Computed values

| Formula | Symmetry | Case | Functional | Remark | Magnetic moment per atom [μ_B/atom] |
|---|---|---|---|---|---|
| Sc2FeCo3 | R-3m | +0.8% biaxial strain in the (0001) plane | DFT (r2SCAN) | - | 0.85 |
| CuHf | Pm-3m, No. 221 | - | DFT-LDA | doubtful | 0.00 |